Calculated properties

TASK predicts that an O vacancy with added N near the interface of monoclinic HfO2(001) on amorphous SiO2 (5.9 Å into the monoclinic HfO2 from interface 1) (remark: one site in one model; a metastable level in HSE06; the same calculation in HSE06 missed its lab check) has a trap energy above the monoclinic HfO2 valence band, +1/0 transition of 1.32 eV and a trap energy above the monoclinic HfO2 valence band, 0/-1 transition of 1.39 eV.